Simulation summary

compound & system & method & remark & impurity segregation energy with respect to the substitutional position in bulk Rh (negative = attractive) [eV] \\
\hline
W-doped Σ9 (114)[1-10] symmetric tilt grain boundary of fcc Rh & substituting for Rh 3.4 Å from the boundary plane, one solute atom per 1.23 nm² & r2SCAN meta-GGA & this method missed its lab check & -0.10 \\